PET-MAD-S 1.6 (machine-learned potential) predicts that ordered ScBiTe₀.₂₅Se₀.₇₅ (I4mm) (remark: doubtful: the cell and its end members may not have kept one structure) has an alloy formation enthalpy from the P4/nmm parent compounds ScBiTe and ScBiSe of 11.76 meV atom⁻¹.
DFT (r2SCAN) gives ordered ScBiTe₀.₇₅Se₀.₂₅ (I4mm) (remark: doubtful: the cell and its end members may not have kept one structure) an alloy formation enthalpy from the P4/nmm parent compounds ScBiTe and ScBiSe of 13.17 meV atom⁻¹.